Simulation summary

- a-InGaZnO4, O atom (bonded to 1 In, 1 Ga and 1 Zn; to 2 In, 1 Ga and 1 Zn without the defect; 3.79 Å from the defect) at interstitial H (charge +1; as a hydroxyl; nearest metals Zn at 2.5 Å, Ga at 2.5 Å, In at 2.6 Å, Zn at 2.6 Å and In at 2.9 Å): LAK on r2SCAN geometries (remark: such values missed their lab check; a learned potential made the glass; includes a lasting rearrangement of the glass) C_Q (e²qQ/h) of ¹⁷O -2.42 MHz